cubic molybdenum (Im-3m, No. 229), pair of an off-centre F in a vacant Mo site and a substitutional S on the Mo site, 108-site supercell, 2.60 Å apart, on lattice sites 3.15 Å apart, sharing no host neighbours, F beside 4 Mo by RPBE on rescaled r²SCAN geometries (remark: the same calculation in r2SCAN missed its lab check on indium's pairs in Cu and Ag; may include binding to the vacancy beside F) -> binding energy (positive if they attract) 0.893 eV
Ru (P63/mmc), W-H pair (W on Ru's site and interstitial H), 96-site supercell, 2.00 Å apart, sharing 4 host neighbours, H beside 5 Ru by PBEsol on rescaled r²SCAN geometries (remark: not checked against measurements) -> binding energy (positive if they attract) -0.017 eV
cubic copper (Fm-3m, No. 225), Ag_Cu-B_i pair, 108-site supercell by r2SCAN (remark: not checked against measurements; the lone B has another site of nearly the same energy) -> binding energy (of the most stable configuration found, positive if they attract) 0.106 eV